Simulation summary

Co₄Be₃As (Cmmm)
functional: DFT (r2SCAN)
ΔE_f: -0.2 eV atom⁻¹

NaAlS2 (R-3m), compare: structure
functional: RPBE against the same structure
E − E_ref (RPBE, ref: lower-energy structure in the trial report): 84 meV per atom

MnH2 (P41212)
functional: DFT (r2SCAN)
highest magnetic moment on any atom: 3.41 μB
saturation magnetic polarisation J_s: 0.00 T
FM stabilisation energy against the most favourable competing order: -30 meV per magnetic atom

CaIrIn (Pnma)
functional: DFT (r2SCAN)
ΔE_f: -0.5 eV atom⁻¹

B-tantalum pentoxide, no spin
functional: r2SCAN+U
ΔE_f: -3.2 eV atom⁻¹
experiment: Ta2O5 (β): formation enthalpy -489 kcal/mol (powder, 298.15 K, combustion bomb calorimetry)

CuMn₂O₅(OH) (Pmn2₁)
functional: r2SCAN+rVV10
magnetic moment: 0.0 μ_B/atom

CsAlS₂ (P4₂22)
functional: DFT-PBE
calculated min. direct gap: 3.52 eV

Sc3Ti2Ge3 (P63/mcm)
functional: DFT-PBE
magnetic moment: 0.0 μ_B/atom

LiScO2 (I41/amd)
functional: derived from r2SCAN and from diffusion Monte Carlo on cohesion (with LDA's fixed nodes)
E_coh/V (DMC): 0.595 eV/Å³

perovskite NaCoF₃
functional: r2SCAN+U fit to orders
magnon bandwidth W from a fit to the energies of magnetic configurations: 20 meV
Curie-Weiss temperature from energy mapping: -119 K
spin-wave velocity (total-energy mapping): 7.4 km s⁻¹
T_N^MF (total-energy mapping): 116 K
experiment: Curie-Weiss temperature -207 K

galena (PbS) (Fm-3m)
functional: r2SCAN+rVV10
magnetic moment: 0.0 μ_B/atom

KAuTe₂ (Pmmm)
functional: HSEsol
calculated energy gap: 0.0 eV